Calculated properties

amorphous In2O3, Ru-on-In substitution
functional: HSE06 hybrid DFT
remark: this method failed its lab check; a learned potential made the glass; only 3 of 6 sites gave a value; often metastable
standard deviation over sites of the transition level above valence band (0/-1): 0.44 eV
standard deviation over sites of the transition level above valence band (+1/-1): 0.10 eV

amorphous ZrO2, Se-on-O substitution
functional: HSE06 hybrid DFT
remark: this method failed its lab check; a learned potential made the glass; the carrier often lies away from the defect
standard deviation over sites of the transition level above valence band (0/-1): 0.26 eV

amorphous Ga2O3, Cd-on-Ga substitution
functional: HSE06 hybrid DFT
remark: this method failed its lab check; a learned potential made the glass
standard deviation over sites of the transition level above valence band (0/-1): 0.12 eV

amorphous Hf2Si2N2O5, Al-on-Si substitution
functional: HSE06 hybrid DFT
remark: this method failed its lab check in oxides; a learned potential made the glass; the carrier often lies away from the defect
standard deviation over sites of the transition level above valence band (0/-1): 0.23 eV

amorphous La2O3, C-on-O substitution
functional: HSE06 hybrid DFT
remark: this method failed its lab check; a learned potential made the glass
standard deviation over sites of the transition level above valence band (+2/+1): 0.06 eV
standard deviation over sites of the transition level above valence band (+1/0): 0.15 eV
standard deviation over sites of the transition level above valence band (-1/-2): 0.15 eV
standard deviation over sites of the transition level above valence band (+1/-1): 0.21 eV
standard deviation over sites of the transition level above valence band (0/-2): 0.24 eV
standard deviation over sites of the transition level above valence band (+1/-2): 0.17 eV

amorphous GeO2, Rh-on-Ge substitution
functional: HSE06 hybrid DFT
remark: this method failed its lab check; a learned potential made the glass
standard deviation over sites of the transition level above valence band (+1/0): 0.19 eV
standard deviation over sites of the transition level above valence band (0/-1): 0.21 eV

amorphous SiO2, native O interstitial
functional: HSE06 hybrid DFT
remark: this method failed its lab check; a learned potential made the glass; HSE06 spreads holes too much in silica
standard deviation over sites of the transition level above valence band (+1/0): 0.11 eV
standard deviation over sites of the transition level above valence band (0/-1): 0.19 eV
standard deviation over sites of the transition level above valence band (-1/-2): 0.44 eV
standard deviation over sites of the transition level above valence band (0/-2): 0.21 eV

amorphous InGaZnO4, Se-on-In substitution
functional: HSE06 hybrid DFT
remark: this method failed its lab check; a learned potential made the glass; often metastable
standard deviation over sites of the transition level above valence band (+1/0): 0.31 eV

amorphous Al2MgO4, Y-on-Al substitution
functional: HSE06 hybrid DFT
remark: this method failed its lab check; a learned potential made the glass; often metastable
standard deviation over sites of the transition level above valence band (0/-1): 0.30 eV

amorphous AlN, Ta-on-Al substitution
functional: HSE06 hybrid DFT
remark: this method failed its lab check in oxides; a learned potential made the glass
standard deviation over sites of the transition level above valence band (+2/+1): 0.37 eV
standard deviation over sites of the transition level above valence band (+1/0): 0.29 eV
standard deviation over sites of the transition level above valence band (0/-1): 0.15 eV
standard deviation over sites of the transition level above valence band (+2/0): 0.26 eV

amorphous Al2O3, Sr-on-Al substitution
functional: HSE06 hybrid DFT
remark: this method failed its lab check; a learned potential made the glass
standard deviation over sites of the transition level above valence band (0/-1): 0.21 eV

amorphous HfAl2O5, Zr on Al's site
functional: HSE06 hybrid DFT
remark: this method failed its lab check; a learned potential made the glass
standard deviation over sites of the transition level above valence band (+1/0): 0.17 eV
standard deviation over sites of the transition level above valence band (0/-1): 0.27 eV
standard deviation over sites of the transition level above valence band (+1/-1): 0.15 eV